Cu2WTe4 (No. 111) by r²SCAN+rVV10 -> net magnetization 0.00 μ_B/atom
RbCu4S3 (No. 63) by r²SCAN+rVV10 -> net magnetization 0.00 μ_B/atom
Ca3Ga8 (Immm) by r²SCAN -> net magnetization 0.00 μ_B/atom
Ba2ZnSe3 (Pnma) by r²SCAN -> net magnetization 0.00 μ_B/atom
ScMnB4 (No. 65) by r²SCAN -> net magnetization 0.00 μ_B/atom
HfTlPb (No. 129) by r²SCAN -> net magnetization 0.00 μ_B/atom
Pd2Cu3Cd4In (No. 166) by r²SCAN -> net magnetization 0.00 μ_B/atom
Na2SiOTe2 (No. 4) by r²SCAN -> net magnetization 0.00 μ_B/atom
PtGe2O6 (No. 162) by r²SCAN -> net magnetization 0.00 μ_B/atom
SrCdBiH (R-3m) by r²SCAN -> net magnetization 0.00 μ_B/atom
CaNbO3(OH) (No. 7) by r²SCAN -> net magnetization 0.00 μ_B/atom
Tc3Pt4B2 (No. 166) by GGA-PBEsol -> net magnetization 0.00 μ_B/atom
CsHfOF3 (No. 189) by r²SCAN+rVV10 -> net magnetization 0.00 μ_B/atom
Y2C2S (No. 12) by r²SCAN -> net magnetization 0.00 μ_B/atom
KBCN (No. 46) by r²SCAN+rVV10 -> net magnetization 0.00 μ_B/atom
ZnTeO3 (No. 14) by r²SCAN -> net magnetization 0.00 μ_B/atom
Mg4Pt5ZnGe5 (I-4) by r²SCAN -> net magnetization 0.00 μ_B/atom
MgPdS2Cl2 (No. 164) by optB86b-vdW -> net magnetization 0.00 μ_B/atom
Ti3NiB4 (No. 47) by r²SCAN -> net magnetization 0.00 μ_B/atom
B2O3 (No. 145) by GGA-PBEsol -> net magnetization 0.00 μ_B/atom
Zr2MoRu (No. 225) by GGA-PBE -> net magnetization 0.00 μ_B/atom
Cs2PdH2 (I4/mmm) by GGA-PBEsol -> net magnetization 0.00 μ_B/atom
Mg3Zn5B (No. 189) by GGA-PBEsol -> net magnetization 0.00 μ_B/atom
Ti3WRu4 (No. 229) by r²SCAN -> net magnetization 0.00 μ_B/atom